DFT results

| Compound | Symmetry | Case | Functional | Remark | Energy relative to the unstrained structure [meV per atom] | Average in-plane stress (tensile positive) [GPa] |
|---|---|---|---|---|---|---|
| BaPt2S3 | P41212 | +1.6% biaxial strain in the (001) plane, other dimensions held | PET-OMAD-S (machine-learned potential) | - | 4.832 | 2.003 |
| Au3RbSe2 | P-3m1, No. 164 | +2.4% (0001) biaxial strain | PET-OMat-S (machine-learned potential) | - | 1.329 | 0.276 |
| Ni8GeSi7 | Pm, No. 6 | +1% (100) biaxial strain | GFN1-xTB (tight binding) | doubtful: it relaxed to a cell whose proportions differ from the given one's by over 8% | 0.684 | 1.014 |
| AlB2-type yttrium diboride | - | +2% (0001) biaxial strain | PET-MAD-S 1.6 (machine-learned potential) | - | 10.35 | 6.650 |